DFT results

r²SCAN predicts that Nb10Ge6B (P-31m) has a states at the Fermi level of 0.40 per eV per atom.

r²SCAN gives tetragonal ordered Ta1.5Nb0.5Mn (P4/mmm, tetragonal) an absorption of a small sphere in water (400 to 700 nm) of 9.8 μm²/μm³ and an absorption of a small sphere in water (700 to 1350 nm) of 3.6 μm²/μm³.